Crystal  Space group  System  Theory  Remark  Result
hexagonal CaPtAs(11$\bar{2}$0) surface  P$\bar{6}$m2  t$_{film}$ = 10.5 Å  r2SCAN+rVV10  doubtful: it includes the strain energy of another functional's geometry  surface energy 1.24 J/m2
monoclinic La$_{3}$Pd$_{2}$Ni$_{7}$  C2/m  gold atom occupying a palladium lattice site, 1-in-6 replacement  HSE06  -  substitution energy 0.30 eV
orthorhombic UO$_{2}$Br  Cmcm  free-standing 2D crystal, 1 monolayer  HSE06+D3(BJ)  -  theoretical band gap 2.39 eV
Cr$_{2}$Rh$_{2}$C  -  (10$\bar{1}$1)-cut slab, approximately 9 Å thick, indexed in the ordered unit cell, with Mo on the outermost Cr sites  r2SCAN  -  work function 4.42 eV